Simulation summary

## tetragonal AgTi2 (space group I4/mmm, No. 139)
PET-OMAD-S (machine-learned potential) results
mean atomic volume: 16.5 A^3/atom

## trigonal diniobium carbide (space group P-3m1, No. 164)
DFT-PBE results
N(E) within ~0.4 eV of E_F: 0.501 states/eV per atom

## orthorhombic ordered Zr0.5Ti0.5O2 (space group Pmma, No. 51), (100) surface, 5.8 Å film
r2SCAN0 results
electron affinity: 3.24 eV

## 3R-WS2 (space group R3m), sheet, 2 layers
PET-MAD-S 1.6+D3(BJ) (machine-learned potential) results
cleaving energy: 0.55 J m⁻²

## trigonal AlN3ScY (space group P3m1, No. 156)
PET-OMAD-S (machine-learned potential) results
mean atomic volume: 11.2 A^3/atom

## monoclinic As3B5GaSb3 (space group Cm, No. 8)
MACE-MPA-0 (machine-learned potential) results
compression modulus: 102 GPa

## Cu2InGaO4 (space group P-3m1), neutral O vacancy (next to 1 Cu), 32-atom cell, from the pure elements
PBE+D4 results
remark: doubtful: it includes the strain energy of another functional's geometry
ΔE_f: 3.44 eV

## rhombohedral Pb4SSeTe2 (space group R3m, No. 160)
SevenNet-l3i5 (machine-learned potential) results
enthalpy of formation: -0.48 eV/atom

## monoclinic Ga2NP (space group C2/m, No. 12)
DFT-PBEsol results
remark: doubtful: it relaxed to a cell whose proportions differ from the given one's by over 8%
enthalpy of formation: -0.21 eV/atom

## tetragonal AsMgNa (space group P4/nmm, No. 129), (101) surface, 11.2 Å film
rev-vdW-DF2 results
remark: doubtful: it includes the strain energy of another functional's geometry
surface energy per unit area: 0.87 J m⁻²

## monoclinic CGe2Sn2 (space group Cm, No. 8), (010) surface, 5.9 Å film
DFT-PBE results
ionization potential: 4.32 eV

## monoclinic CoGeNiSi (space group P21/m, No. 11)
DFT-PBEsol results
a: 5.258 Å
b lattice parameter: 3.204 Å
c: 5.842 Å
density ρ: 7.369 g/cc
⟨d_NN⟩: 2.285 Å
conventional-cell β: 90.17 deg

## Al2CS (space group R3m), (11-20) surface, 6.9 Å film
PBE+D2 results
electron affinity: 3.71 eV

## orthorhombic Al2LaO6Y (space group Imm2, No. 44), Pb at the Al position, 1 in 8
DFT-PBE results
a: 5.428 Å
b lattice parameter: 7.769 Å
c: 5.459 Å
⟨d_NN⟩ (dopant site, 6-fold coordination): 2.238 Å
volumetric strain based on volume per atom: 6.521 %

## 2H-tungsten ditelluride, 2D slab, 4 layers
HSE06@PBE results
computed smallest direct gap: 1.374 eV

## tetragonal CdHg2S4Zn (space group P-42m, No. 111)
MACE-MPA-0 (machine-learned potential) results
mean atomic volume: 25.0 A^3/atom

## InGa2N3 (space group R3), Al substituting for In (site 2 of 2), 1 in 4
PET-MAD-S 1.6 (machine-learned potential) results
substitution energy: -3.33 eV

## monoclinic AuCu3Sn4 (space group P2/m, No. 10), neutral Sn-on-Cu antisite (site 1 of 3), 32-atom cell
DFT-r2SCAN results
N(E) within ~0.4 eV of E_F: 0.336 states/eV per atom

## triclinic Ge5PbSi3Sn (space group P1, No. 1)
DFT-r2SCAN results
remark: doubtful
electron effective mass: 0.12 m₀

## hexagonal LiO (space group P63/mmc), neutral Li vacancy (site 2 of 2), 32-atom cell, Li-rich
DFT-r2SCAN results
ΔE_f: 3.81 eV

## rock-salt ZrN (space group Fm-3m), (001) surface, 13.8 Å film
DFT (LDA) results
N(E) within ~0.2 eV of E_F: 0.309 states/eV per atom

## monoclinic AlGaInLi3O6 (space group Cm, No. 8)
PBE+D3(BJ) results
excess enthalpy over a mechanical mixture of C2/m Li3GaAl2O6 and C2/m Li3GaIn2O6: 22.37 meV atom⁻¹

## monoclinic Cu2Pt (space group P21/m, No. 11), (010) surface, 6.8 Å film
MEAM (force field) results
surface energy per unit area: 1.76 J m⁻²

## tetragonal ordered In0.5Al0.5Sb (space group I-42d, No. 122), (110) surface, 6.7 Å film
HSE06@PBE results
computed smallest direct gap: 0.858 eV

## rhombohedral IGZO (space group R3m, No. 160), F at the O position (next to 1 Ga and 3 Zn), 3.57% F
DFT-PBE results
computed largest spacing between adjacent energy levels near the Fermi level: 1.064 eV
computed E_gap (HOMO-LUMO): 0.000 eV
experiment: undoped InGaZnO4 (R-3m): band gap = 3.5 eV (single crystal)

## orthorhombic BCo2PW2 (space group Pmn21, No. 31), (010) surface, 5.8 Å film
PW91 results
work function Φ: 4.98 eV

## trigonal Co3Fe2Ni3Pd (space group P31m, No. 157)
DFT-PBEsol results
remark: doubtful
N(E) within ~0.4 eV of E_F: 1.107 states/eV per atom

## orthorhombic germanium telluride (space group Pnma, No. 62), (100) surface, 12.0 Å film
PBE+SOC results
remark: doubtful: it includes the strain energy of another functional's geometry
surface energy per unit area: 0.14 J m⁻²

## Ru2Br3I3 (space group Amm2), Te substituting for I (site 2 of 2), 16.7% Te
DFT-PBE results
N(E) within ~0.4 eV of E_F: 0.706 states/eV per atom

## WMoSeTeS2 (space group P3m1)
DFT-PBEsol results
remark: doubtful: it includes the strain energy of another functional's geometry
excess enthalpy over a mechanical mixture of P3m1 WMoSeTe3 and P3m1 WMoSeS3: 18.32 meV atom⁻¹

## rhombohedral IrRu (space group R-3m, No. 166), Pt at the Ru position, 1 in 16
DFT-r2SCAN results
a: 2.703 Å
c: 13.25 Å
⟨d_NN⟩ (dopant site, 12-fold coordination): 2.728 Å
volumetric strain based on volume per atom: 0.358 %

## rhombohedral Al3O6Sc (space group R3, No. 146), F at the O position (site 1 of 2), 1 in 24
SevenNet-0+D3(BJ) (machine-learned potential) results
substitution energy: 0.95 eV